Computed values

When Hf₃Mn₄P₄ (Immm) is calculated with r²SCAN with spin–orbit coupling, the orbital moments (spins along a, Mn) is 0.040 μB and the orbital moments (spins along b, Mn) is 0.053 μB.

When Hf₃Fe₂Au (P4/mmm) is calculated with r²SCAN with spin–orbit coupling, the orbital moments (spins along a, Fe) is 0.039 μB.

When CoNiPd (I4mm) is calculated with r²SCAN with spin–orbit coupling, the orbital moments (spins along c, Pd) is 0.030 μB and the orbital moments (spins along a, Pd) is 0.025 μB.

We ran r²SCAN with spin–orbit coupling on CrNi₄Cu (P4/mmm) and found that its orbital moments (spins along c, Cr) is -0.006 μB and its orbital moments (spins along a, Cr) is 0.002 μB.

We ran r²SCAN with spin–orbit coupling on Cs₂KMnF₆ (I4/mmm) and found that its orbital moments (spins along a, Mn) is -0.004 μB.

When MnCoRhAl (F-43m) is calculated with r²SCAN with spin–orbit coupling, the orbital moments (spins along [1 −1 1], Mn) is 0.016 μB, the orbital moments (spins along [1 −1 1], Rh) is 0.008 μB and the orbital moments (spins along [110], Mn) is 0.017 μB.

When Sc₂TaMn₅B₂ (P4/mbm) is calculated with r²SCAN with spin–orbit coupling, the orbital moments (spins along c, Sc) is 0.001 μB and the orbital moments (spins along a, Sc) is 0.002 μB.

When NiPt₆Al₂ (Fmmm) is calculated with r²SCAN with spin–orbit coupling, the orbital moments (spins along c, Ni) is -0.004 μB.